{"compound": "Ca5Ag", "space_group": "P4/mmm", "system": "(110) surface, 10.6 Å film", "method": "LDA", "remark": "doubtful", "D(E) averaged from about 0.2 eV below to about 0.2 eV above E_F [states/eV per atom]": 0.990}
{"compound": "IrGe (110)", "space_group": "Pnma, no. 62", "system": "t_film = 6.0 Å", "method": "HSE03", "D(E) averaged from about 0.2 eV below to about 0.2 eV above E_F [states/eV per atom]": 0.378}
{"compound": "RhPd₅", "space_group": "P4/mmm, no. 123", "method": "AM05", "D(E) averaged from about 0.2 eV below to about 0.2 eV above E_F [states/eV per atom]": 2.029}
{"compound": "Ti3AlO", "space_group": "Cmcm", "system": "(110) surface, 5.8 Å film", "method": "MS-B86bl", "D(E) averaged from about 0.2 eV below to about 0.2 eV above E_F [states/eV per atom]": 0.952}
{"compound": "WMo₂O₆ (001)", "space_group": "P4₂/mnm, no. 136", "system": "t_film = 16.2 Å", "method": "PBEsol", "D(E) averaged from about 0.2 eV below to about 0.2 eV above E_F [states/eV per atom]": 0.204}
{"compound": "FeCoPt", "space_group": "I4mm", "system": "(110) surface, 7.6 Å film", "method": "HSE06", "D(E) averaged from about 0.2 eV below to about 0.2 eV above E_F [states/eV per atom]": 0.325, "DOS spin polarization near E_F [%]": -41.14, "maximum atom-resolved spin moment [μB]": 3.481}
{"compound": "Zr8C3N2", "space_group": "C2/m", "system": "(110) surface, 11.1 Å film", "method": "HISS", "D(E) averaged from about 0.2 eV below to about 0.2 eV above E_F [states/eV per atom]": 0.472}
{"compound": "ZrCo4P2", "space_group": "P42/mnm", "system": "(001) surface, 7.0 Å film", "method": "HSE06", "D(E) averaged from about 0.2 eV below to about 0.2 eV above E_F [states/eV per atom]": 0.168, "DOS spin polarization near E_F [%]": -53.64, "maximum atom-resolved spin moment [μB]": 1.840}
{"compound": "TaSnSe4", "space_group": "C2/m", "system": "sheet, 3 layers", "method": "r2SCAN+D3(BJ)", "D(E) averaged from about 0.2 eV below to about 0.2 eV above E_F [states/eV per atom]": 0.401}
{"compound": "Sc6Ir5Pt", "space_group": "Cmmm", "system": "(010) surface, 13.3 Å film", "method": "PBEsol", "D(E) averaged from about 0.2 eV below to about 0.2 eV above E_F [states/eV per atom]": 0.647}
{"compound": "SrMoF6", "space_group": "I4/m", "method": "AM05", "remark": "doubtful: the average over energy may be far from the value at the Fermi level itself, and can even change the other way", "D(E) averaged from about 0.2 eV below to about 0.2 eV above E_F [states/eV per atom]": 0.971}
{"compound": "HfTiS₂Se₂", "space_group": "P2/m, no. 10", "method": "LDA", "D(E) averaged from about 0.2 eV below to about 0.2 eV above E_F [states/eV per atom]": 0.151}
{"compound": "CaZnSi (112̄0)", "space_group": "P6₃/mmc, no. 194", "system": "t_film = 4.2 Å", "method": "LDA", "D(E) averaged from about 0.2 eV below to about 0.2 eV above E_F [states/eV per atom]": 0.213}
{"compound": "Sr₂Rh₃Sb₄ (001)", "space_group": "Fmmm, no. 69", "system": "t_film = 19.9 Å", "method": "r2SCAN+SOC", "D(E) averaged from about 0.2 eV below to about 0.2 eV above E_F [states/eV per atom]": 0.537}
{"compound": "Hf₂TaMoSi₂ (010)", "space_group": "Pmc2₁, no. 26", "system": "t_film = 16.5 Å", "method": "HSE06", "D(E) averaged from about 0.2 eV below to about 0.2 eV above E_F [states/eV per atom]": 0.316}
{"compound": "Pt3Cu4", "space_group": "C2/m", "system": "(001) surface, 12.2 Å film", "method": "PBEsol", "D(E) averaged from about 0.2 eV below to about 0.2 eV above E_F [states/eV per atom]": 0.605}
{"compound": "NiFe₂Se₄ (001)", "space_group": "C2/m, no. 12", "system": "t_film = 15.6 Å", "method": "N12", "D(E) averaged from about 0.2 eV below to about 0.2 eV above E_F [states/eV per atom]": 0.848, "DOS spin polarization near E_F [%]": -5.39, "maximum atom-resolved spin moment [μB]": 1.845}
{"compound": "RhPd2Cu5", "space_group": "I4/mmm", "system": "(100) surface, 3.8 Å film", "method": "HSE06", "D(E) averaged from about 0.2 eV below to about 0.2 eV above E_F [states/eV per atom]": 0.404}
{"compound": "PdAu2Sn4", "space_group": "C2/m", "system": "(010) surface, 4.2 Å film", "method": "HSE12s", "D(E) averaged from about 0.2 eV below to about 0.2 eV above E_F [states/eV per atom]": 0.493}
{"compound": "V₃Al (010)", "space_group": "Cmmm, no. 65", "system": "t_film = 4.2 Å", "method": "r2SCAN", "D(E) averaged from about 0.2 eV below to about 0.2 eV above E_F [states/eV per atom]": 1.085}
{"compound": "Mg₄Pt₂InAl", "space_group": "P6̄m2, no. 187", "method": "r2SCAN", "D(E) averaged from about 0.2 eV below to about 0.2 eV above E_F [states/eV per atom]": 0.318}
{"compound": "YZrSe₃", "space_group": "P2₁/m, no. 11", "method": "v2-sregTM", "D(E) averaged from about 0.2 eV below to about 0.2 eV above E_F [states/eV per atom]": 0.588}
{"compound": "ordered W₁.₅Mo₁.₅Al (101̄0)", "space_group": "R32, no. 155", "system": "t_film = 10.1 Å", "method": "LDA", "D(E) averaged from about 0.2 eV below to about 0.2 eV above E_F [states/eV per atom]": 0.799}
{"compound": "Nb₂Te₃ (010)", "space_group": "P2₁/m, no. 11", "system": "t_film = 8.9 Å", "method": "r2SCAN+D3(BJ)-ATM", "D(E) averaged from about 0.2 eV below to about 0.2 eV above E_F [states/eV per atom]": 0.498}